Calculated properties

| Crystal | System | Theory | Remark | Lowest-energy charge state over the entire In0.5Ga0.5As bandgap [e] |
|---|---|---|---|---|
| V_As–2H complex near the Al2O3/cation-terminated In0.5Ga0.5As(001) interface | 2.0 Å into the In0.5Ga0.5As from interface 1, the upper cation-terminated (001) face of In0.5Ga0.5As against Al2O3 | r2SCAN meta-GGA | one site in one model; shallow levels aren't counted; includes a wider rearrangement of the stack | 1 |